RPBE ΔSCF on r²SCAN+rVV10 geometries gives a surface W atom (bonded to H and 10 W, and to C and Ga of the adsorbate; 0.1 Å above the adsorbate-free surface's top heavy atom; one of 2 alike) beside intact adsorbed GaMe3 on W(110) (clean surface) (coverage 0.88 per nm²) (remark: its lab check passed, but had no case like this; at best metastable, as a reacted form is lower) a BE(W 4f7/2) relative to the Fermi edge with single-line experimental calibration of 31.32 eV and a W 4f7/2 core-level shift with respect to the substrate line of -0.08 eV.